S + Ge system (two neutral atoms in free space), lowest electronic state found, relative to the separate atoms by scalar-relativistic Hartree-Fock (remark: not checked against measurements) => pair interaction energy at an interatomic distance of 0.5 Å 1017.7 eV, pair interaction energy at an interatomic distance of 0.6 Å 563.6 eV, pair interaction energy at an interatomic distance of 0.7 Å 320.0 eV, pair interaction energy at an interatomic distance of 0.8 Å 193.6 eV, pair interaction energy at an interatomic distance of 0.9 Å 123.6 eV, pair interaction energy at an interatomic distance of 1 Å 81.08 eV
electron-impact fragmentation of CFCl2Br gas into the cation CCl2Br⁺ and the atomic anion F⁻ by PBE0-D3(BJ)//ωB97X-D3(BJ) (remark: not checked against measurements) => thermodynamic energy threshold E_thr at 0 K 9.07 eV
crystalline Al2O3 (R-3c), etch reaction 1/2 Al2O3(s) + 3 HCl(g) + PMe3(g) → AlCl3(PMe3)(g) + 1.5 H2O(g) by HSE06-D3(BJ)//r2SCAN+rVV10 (remark: only r2SCAN+rVV10 has a lab check's verdict) => overall reaction energy per removed atom -0.17 eV
the aqueous equilibrium [La(OH)(H2O)7]²⁺ ⇌ [La(OH)2(H2O)5]⁺ + H2O + H⁺ by r2SCAN-D4/SMD//B3LYP-D4 with no outer waters and a literature proton hydration energy (remark: the same calculation in ωB97M-V/SMD missed its lab check; the method's mean absolute error on like measurements is 4.0 log units) => pKa (25 °C) 13.4
one H2 molecule on free-standing monolayer h-BN with a single N vacancy, the relaxed defect's two sides differ, and one is called the upper by r2SCAN+rVV10 (remark: r2SCAN+rVV10 missed its lab check on the few such cases measured; one such state, which may not be the lowest) => energy relative to the free gas (dissociated and chemisorbed) -1.57 eV
In-Ga-O in the amorphous phase (In:Ga at. ratio 3:1), In atom (bonded to 5 O; to 6 O without the defect; 2.64 Å from the defect) at interstitial H (charge -1; as a hydroxyl; nearest metals In at 2.6 Å, In at 2.6 Å, In at 2.7 Å, Ga at 2.8 Å and Ga at 2.9 Å) by LAK on r2SCAN geometries (remark: such values missed their lab check, which had only other elements; a learned potential made the glass; it may ionize in a larger cell; metals trap two of the electrons, and in HSE06 such forms are almost never as stable as charge +1) => C_Q (e²qQ/h) of ¹¹⁵In 120 MHz
wurtzite GaN containing 8.33 at.% indium relative to total cations, (0001) film at -3% biaxial strain, one quasi-random Ga44In4N48 cell by r²SCAN (remark: not checked against measurements) => a-axis lattice constant 3.118 angstrom, unit-cell edge c 5.309 angstrom
an isolated pair of neutral Zn and Ba atoms, lowest electronic state found, head-on collision, by centre-of-mass energy by scalar-relativistic PBE0 (remark: not checked against measurements) => turning-point distance for a collision energy of 1 eV 2.586 angstrom, turning-point distance for a collision energy of 3 eV 2.175 angstrom, turning-point distance for a collision energy of 10 eV 1.770 angstrom, turning-point distance for a collision energy of 30 eV 1.447 angstrom, turning-point distance for a collision energy of 100 eV 1.131 angstrom, turning-point distance for a collision energy of 300 eV 0.887 angstrom
the gas-phase ligand exchange SiH2I2 + Zn(C2H5)2 → SiHI2CH2CH3 + ZnH(C2H5) by PW6B95-D3(BJ)//ωB97X-D3(BJ) (remark: not checked against measurements) => enthalpy barrier at 298 K with respect to the free reactants on the singlet potential energy surface 101.0 kJ mol⁻¹
ScHCp2 adsorbed on Al/Sc-terminated Al3Sc(111) by optB88-vdW//rev-vdW-DF2 (remark: the same calculation in rev-vdW-DF2 missed its lab check) => formation energy, ΔE_form, using solid Sc, CH4 gas and H2 gas as references 7.47 eV
Ti(CH3CH(CH3)O)4 adsorbed on Si-terminated C54-TiSi2(111) by rev-vdW-DF2 => vibrational zero-point energy change accompanying adsorption 0.03 eV, sum of net atomic Bader charges over the adsorbate -0.83 e, ΔWF on adsorption, 1.82 nm² per adsorbate -0.83 eV, wavenumber of the stiffest harmonic adsorbate mode 3057 cm^-1
the reaction SiCl2* → SiCl* + Cl* on Mo(111) by r2SCAN+rVV10//rev-vdW-DF2 (remark: the same calculation in rev-vdW-DF2 missed its lab check; further bonds break past the saddle) => energy barrier for the surface reaction from the adsorbed initial state 0.11 eV, Ea,app (from the gas-phase reactant) -3.74 eV
YCo2Si2 (I4/mmm, no. 139) by RPBE (remark: not checked against measurements) => ρ₀λ product along a (constant mean free path approximation) 16.6 ×10⁻¹⁶ Ω m², c-axis ρ₀λ figure of merit in the constant-mean-free-path approximation 11.2 ×10⁻¹⁶ Ω m², directionally averaged resistivity–mean free path product, constant-λ approximation 14.3 ×10⁻¹⁶ Ω m²
a-Ta2O5 surface at a coverage of 4.7 OH/nm², band of the O-H stretch of OH bonded to two Ta (the lower in wavenumber of 2 such; one mode per cell), 1.3 nm² cell by r2SCAN+rVV10 (remark: not checked against measurements; one small patch, and a learned potential made the glass) => IR intensity per cell with the field normal to the surface 2.1 km/mol
amorphous InGaZnO4 of low density (5.24 g/cm³), H atom (of a hydroxyl; nearest O at 0.970 and 2.48 Å; its O has Zn at 1.97 Å (which has 4 O), Zn at 2.17 Å (4 O), In at 2.20 Å (5 O)) at interstitial H (charge +1; as a hydroxyl; nearest metals Zn at 2.4 Å, In at 2.6 Å, Zn at 2.6 Å, Zn at 2.8 Å and In at 2.9 Å) by LAK on r2SCAN geometries (remark: such values missed their lab check, which had only other elements; a learned potential made the glass) => ²H QCC (C_Q) 0.290 MHz, EFG asymmetry parameter η 0.04
o-HfO2:Zr (Pca2₁, 25% of cations) with the dopants filling successive neighbouring cation planes stacked along [100], stress-free, Hf24Zr8O64 cell, uniform polarization reversal with the polar and spacer layers swapping roles by r2SCAN+rVV10 (remark: this method missed its lab check; another path to the same state is lower; real films switch at far lower fields) => homogeneous-switching coercive field from the path's steepest slope, forward 17.3 MV/cm, Ec,int from the path's maximum slope, backward direction 17.4 MV/cm